Simulation summary

CoNiAlSi<sub>2</sub> (space group Cm)
functional: HSE06
near-Fermi-level density of states (DOS, window half-width ≈ 0.4 eV): 0.174 states/eV per atom